DFT results

DD-PBE0 gives an H at an O vacancy site in amorphous In Y oxide with In and Y in the atomic ratio 5:1 (E$_{F}$ − E$_{CBM}$ = 0, vs. ½O$_{2}$ and ½H$_{2}$) (remark: a learned potential made the glass; not checked against measurements) a σ(E$_{f}$) over sites, q = +1 of 0.22 eV.
LAK on r2SCAN geometries gives an O atom (bonded to 1 Ga and 2 Zn; 3.43 Å from the defect) at interstitial H (charge +1; as a hydroxyl; nearest metals Ga at 2.4 Å, Zn at 2.6 Å, Ga at 2.7 Å, Ga at 2.9 Å and Zn at 3.0 Å) in amorphous 1:3:2 indium-gallium-zinc oxide (remark: such values missed their lab check; a learned potential made the glass) a NQCC C_Q for ¹⁷O of 4.26 MHz.
r2SCAN ΔSCF on r2SCAN+rVV10 geometries gives a C atom (in CH3; bonded to 3 H, and to Zn of the surface; one of 2 alike) of the adsorbed product of the step AlMe2* → AlMe* + Me* (earlier: AlMe3 monomer dissociates at its bond to Me) on wurtzite (B4) ZnO with a bare (10$\bar{1}$0) surface (θ = 0.75 nm⁻²) (remark: not checked against measurements; the product may have lower forms) a C 1s BE shift from the vapor-phase AlMe3 value for C with bonds to 3 H and Al of -1.74 eV, an initial-state shift ΔE$_{init}$(C 1s) relative to C bonded to 3 H and Al in a free AlMe3 molecule of -0.10 eV and a screening (final-state) component of the C 1s XPS shift relative to C bonded to 3 H and Al in free Al(CH3)3 molecules of -1.64 eV.
HSE06 hybrid DFT gives V_O near the a-La$_{2}$O$_{3}$/a-HfO$_{2}$ interface (0.5 Å deep in the a-La$_{2}$O$_{3}$ layer measured from interface 1, bonded to 1 Hf and 3 La) (remark: one site in one model) a net magnetic moment (spin only) in charge state +1 of 1 μB, a minimum lanthanum–lanthanum separation across the vacancy in the +1 charge state of 3.43 angstrom and a maximum Hirshfeld spin moment on a single atom (Hf), charge state +1 of 0.26 μB.
r2SCAN with semicore states predicts that the 48 Ga atoms in amorphous gallium-zinc oxide (2:1 Ga:Zn) (pristine, quenched model 8) (remark: such values missed their lab check; a learned potential made the glass) has an all-site mean magnitude of C_Q (eQV_zz/h) for ⁷¹Ga of 16.4 MHz, a mean absolute ⁷¹Ga quadrupolar coupling constant C_Q over the 38 sites coordinated by 4 O atoms of 17.2 MHz and a mean absolute ⁷¹Ga quadrupolar coupling constant C_Q over the 10 sites coordinated by 5 O atoms of 13.4 MHz.
r2SCAN ΔSCF on r2SCAN+rVV10 geometries gives an O atom (in OH; bonded to H, and to 3 La of the surface; donating an H bond to O) of reacted H2O2 (split into 2 × OH (on La)) on hexagonal La$_{2}$O$_{3}$ with a bare (0001) surface (θ = 0.83 nm⁻²) (remark: its lab check passed, but had no case like this; the substrate's O line converged slowly; other products may be lower) an O 1s CLS in the initial-state approximation, relative to the substrate peak of 0.92 eV.
r2SCAN meta-GGA gives an In atom (bonded to 6 O; 2.90 Å from the defect) at an O vacancy with one H 2.4 Å away (charge -1; as H on metal; the missing O was bonded to 1 In and 2 Ga; the metals nearest to the vacant site are Ga at 1.3 Å, In at 1.9 Å, Ga at 2.2 Å, Ga at 3.6 Å and In at 3.6 Å) in amorphous In-Ga oxide (In:Ga = 1:1) (remark: such values missed their lab check, which had only other elements; a learned potential made the glass; metals trap two of the electrons, and in HSE06 such forms are almost never as stable as charge +1) a C_Q (e²qQ/h) of ¹¹⁵In of 192 MHz and an EFG asymmetry parameter η of 0.69.
DFT (PBEsol) predicts that a single Ta adatom at an A step (with a square microfacet) of Ti(0001) (remark: the same calculation in r2SCAN+rVV10 missed its lab check on barriers; the adatom is metastable, as it's lower once it enters or rearranges the surface; it may sink or react before it hops; the program warned about an electronic state) has a hopping activation energy on the upper side of the step, on the terrace of 0.041 eV, an energy barrier for hops parallel to the step, at its lower edge of 0.393 eV, an Ehrlich–Schwoebel barrier for hopping (step-descent saddle energy minus terrace saddle energy) of 1.683 eV, an E$_{ex}$ for descent of the step (from the upper edge) of 0.193 eV and a saddle-point energy for step descent by exchange relative to the terrace-diffusion saddle point of 0.007 eV.
r2SCAN+rVV10 gives one S atom on free-standing monolayer h-BN with a six-atom hole (one ring) whose 6 rim atoms each carry one H (at the transition state for passing through) (remark: bonds of the sheet break open) a sheet deformation energy of 6.10 eV and a net spin moment of 0.00 μB.
r2SCAN meta-GGA gives interstitial S in CoSi (P213) (under 1 bar of S2, if no compound forms) (remark: not checked against measurements; the small cell strains the interstitial, raising its energy) a log₁₀ solubility of S (S/host atomic ratio) at 100 °C of -92.5, a log₁₀ solubility of S (S/host atomic ratio) at 400 °C of -53.5 and a log₁₀ solubility of S (S/host atomic ratio) at 800 °C of -35.4.
LAK on r2SCAN geometries gives a Zn atom (bonded to 4 O; to 5 O without the defect; 3.67 Å from the defect) at interstitial H (charge -1; as H on metal; nearest metals Zn at 1.6 Å, Zn at 1.6 Å, Zn at 2.6 Å, Zn at 2.7 Å and Zn at 2.9 Å) in amorphous indium-zinc oxide (1:5 In:Zn) (remark: such values missed their lab check; a learned potential made the glass; the structure isn't a minimum in HSE06; usually not the lowest form at this charge; includes a lasting rearrangement of the glass) a ⁶⁷Zn quadrupole coupling constant (C_Q) of -7.3 MHz.
optB86b-vdW on r2SCAN geometries predicts that tungsten diffusion by exchange with a vacancy in Ti$_{2}$AlC (#194) (initial configuration W on Al site plus V(Al), ground-state pair has W shifted to the Ti site) (remark: not checked against measurements; the host rearranges differently round the pair and the lone vacancy) has a solute–vacancy binding enthalpy at 0 K (positive when the pair is bound) of 0.49 eV.
DD-PBE0 on HSE06 geometries predicts that Cr on Sn's site in rutile SnO2 (P42/mnm) (charge 0, spin 1, about D2h symmetry, nucleus: Sn with 6 O at 2.06 to 2.08 Å, 3.69 Å from the atom with the most spin, mean of 4 alike) (remark: the isotropic part lacks core polarization) has an isotropic ¹¹⁹Sn hyperfine coupling constant A$_{iso}$ of -27.0 MHz and an A$_{dip}$(¹¹⁹Sn) (A∥ = A$_{iso}$ + 2A_dip) of -1.17 MHz.
PBEsol on r2SCAN geometries predicts that gold diffusion by exchange with a vacancy in TiSi$_{2}$ (#63) (replacing silicon, paired with a silicon vacancy, with a < c < b) (remark: not checked against measurements; activation energies built on it missed their lab check) has a migration barrier within the (010) plane of 1.00 eV, an E$_{m}$ (3D), upper bound of 2.34 eV and an E$_{saddle}$,max (solute hops) − E$_{min}$ (solute–vacancy pair) of 1.00 eV.
HSE06 on r2SCAN geometries gives GaAlAs2 (P-4m2) with Mg on 12.5% of the Ga sites (1.4×10²¹ cm⁻³) (ordered alloy, periodic array of neutral dopants, at the undoped r2SCAN lattice, no spin-orbit coupling) (remark: not checked against measurements) an ε$_{v}$ − ε$_{F}$ of 0.260 eV and an E$_{CBM}$ − E$_{F}$ of 2.206 eV.
r2SCAN+rVV10 predicts that the ligand transfer F* + AlCl(CH3)2 → Cl* + AlF(CH3)2, which hands Cl to a top In atom (originally bonded to 3 O and 3 F) on fluorinated bixbyite In2O3(111), with 3.4 F per nm² (1.78 nm² cell) (remark: the saddle may be that of another motion) has a QTAIM charge of the reacting F atom in the transition state of -0.88 e, a QTAIM charge of the reacting Al atom in the transition state of 2.41 e and a QTAIM charge of the reacting Cl atom in the transition state of -0.66 e.
r2SCAN+rVV10 predicts that the reaction (O)2AlMe* + H2O → (O)2Al(OH)* + CH4 (co-reactant's ligand exchange; following O-H* + AlMe3 → O-AlMe2* + CH4 and then O-H* + O-AlMe2* → (O)2AlMe* + CH4; the grafted Al is bonded to two O and one OH of the surface) on hydroxyl-covered α-Al$_{2}$O$_{3}$(0001) surface bearing 15.3 bridging OH groups nm⁻² (1.37 nm² supercell) has a Bader net atomic charge on the reacting Al atom, transition state of 2.57 e, a Bader net atomic charge on the reacting C atom, transition state of -0.56 e, a Bader net atomic charge on the reacting O atom, transition state of -1.30 e and a Bader net atomic charge on the reacting H atom, transition state of 0.47 e.
rev-vdW-DF2 predicts that CH$_{3}$CH$_{2}$OH* → CH$_{3}$CHOH* + H* on Mo(110) precovered with 8.9 Cl/nm² (supercell area of 1.12 nm²) (remark: this method missed its lab check on clean surfaces' barriers; the layer rearranges into a higher form than its reference, and a lower one may exist; only an estimate, as no saddle converged; it binds differently on the clean surface) has a ΔE$_{TS}$ relative to the clean surface (gas-phase reference for both) of 1.40 eV.
harmonic transition-state theory on RPBE//rev-vdW-DF2 gives the reaction Ir(EtCp)(CO)2* → Ir(EtCp)(CO)* + CO* on Ir(111) precovered with 5.6 NH per nm² (1.61 nm² cell) (remark: the layer has a lower arrangement that the search missed; the barrier may be too high, as the path starts above the reactants' lowest state; the layer rearranges into a higher form than its reference, and a lower one may exist; the search may have missed a lower arrangement of the layer; may be too fast, as any rise to the separated fragments isn't counted) a log10(reaction probability per collision from the gas) at 300 °C, site blocking by the layer ignored of -14.5.
PBEsol on r2SCAN geometries predicts that solute Sb atoms in WC (#187) (rich limits from the elemental reference phases or the onset of spontaneous vacancy formation, neglecting secondary compound phases) (remark: not checked against measurements) has an activation energy for interstitial diffusion at equilibrium under W-rich conditions, referenced to the most stable site of 10.97 eV and an activation energy for interstitial diffusion at equilibrium under C-rich conditions, referenced to the most stable site of 11.46 eV.
RPBE on rescaled r2SCAN geometries predicts that a substrate-free layer, 0.79 nm thick, parallel to the (100) plane of PtAl$_{2}$ (#225) (5 atomic layers thick, Al-terminated top and bottom, current in the [001] direction at 300 K) (remark: not checked against measurements) has a ballistic conductance per unit width of 8.80 G₀/nm, an area-normalized ballistic conductance of 0.856 ×10¹⁵ S/m², a (G$_{bal}$/A)/(G$_{bal}$/A)_bulk of 0.952 and a bulk-normalized conductivity (CRTA, same τ as bulk) of 0.837.
LAK on r2SCAN geometries gives a Zn atom (bonded to 4 O at 1.97 to 2.03 Å) in amorphous indium-zinc oxide (1:3 In:Zn) (pristine, quenched model 6) (remark: such values missed their lab check; a learned potential made the glass) a ⁶⁷Zn quadrupole coupling constant (C_Q) of 15.6 MHz.
rev-vdW-DF2//r2SCAN+rVV10 predicts that the reaction O-H* + O-Fe(iPr-amd)* → (O)2Fe* + HiPr-amd (later ligand exchange; following O-H* + Fe(iPr-amd)2 → O-Fe(iPr-amd)* + HiPr-amd; the grafted Fe is bonded to one O of the surface; iPr-amd = N,N'-diisopropylacetamidinato) on amorphous SiO$_{2}$ with a surface OH concentration of 4.1 per nm² (1.45 nm² supercell) (remark: r2SCAN+rVV10 missed its lab check on barriers; a lower path may exist; may be largely strain; one patch of a glass that a learned potential made) has a forward activation energy of 0.28 eV, a reverse reaction barrier relative to the adsorbed product state of 1.04 eV and an overall activation energy, largest rise from any state to a later one, with desorption included of 2.12 eV.
r2SCAN+rVV10 with HSE06 band edges predicts that platinum in an interstitial position in Mg$_{3}$CdTe$_{4}$ (#215) (alloy with ordered site occupancies) (remark: a lower state may be missing; such peaks were too low in GaN) has a luminescence peak if a centre of charge +1 captures an electron radiatively of 1.67 eV.